Computed values

crystal, symmetry, theory, energy of mixing from CoPtSi and IrPtSi in the P4/nmm structure [meV/atom]
Pt2IrCoSi2, P-4m2, SevenNet-l3i5 (machine-learned potential), -7.665